crystal	space group	system	theory	remark	ΔE_f [eV]
HgZn3S2Se2	P3m1	neutral S vacancy (site 2 of 4), 48-atom cell, from the pure elements	HSE06 hybrid DFT	doubtful: it includes the strain energy of another functional's geometry	1.5
cubic Br3 Ca3 Sb1	Pm-3m	neutral Br-on-Sb antisite, 28-atom supercell, referenced to the pure elements	r2SCAN meta-GGA	-	1.3
orthorhombic WMoRh2Co4 intermetallic	Amm2	neutral Rh-on-W antisite, 32-atom supercell, referenced to the pure elements	r2SCAN+rVV10	doubtful: it includes the strain energy of another functional's geometry	0.6
tetragonal Ba3ZrTa2O9 (barium zirconium tantalum oxide)	P4/mmm	neutral O monovacancy (site 3 of 4), 30-atom supercell, referenced to the pure elements	HSE06 hybrid DFT	doubtful: it includes the strain energy of another functional's geometry	6.9